First-principles data

| Crystal | Space group | Method | Calculated band gap [eV] | measured |
|---|---|---|---|---|
| orthorhombic Br<sub>3</sub>ClGeNa<sub>2</sub> | Amm2 | HISS | 3.90 | - |
| cubic Cd<sub>3</sub>MgS<sub>4</sub> | P-43m | HISS | 3.13 | - |
| 8H-CSi | P6<sub>3</sub>mc | DD-r2SCANH | 2.98 | band gap = 2.86 eV (8H, indirect, exciton gap) |
| tetragonal AlFeRh<sub>2</sub> | P4/mmm | v2-sregTM | 0.00 | - |